DFT results

We ran r2SCAN on tetragonal HfNi2Ir (P4/mmm) and found that its density is 14.86 g/cm³, its energy above competing phases is -2 meV/atom, its cohesive energy is 6.32 eV/atom and its states at Fermi level is 0.65 per eV per atom.

We ran r2SCAN on the (10-14) surface of rhombohedral Y2SiTe (R-3m) and found that its adsorption energy of whole H2 in r2SCAN is -0.18 eV.

We ran r²SCAN+D4 on SbS2 (C2/m) and found that its formation energy is -0.3 eV per atom.

We ran r²SCAN+U on the (10-1-2) surface of triclinic Y7AlCr8Te8O48 (P-1) (remark: may be polar) and found that its surface energy is 1.3 J/m².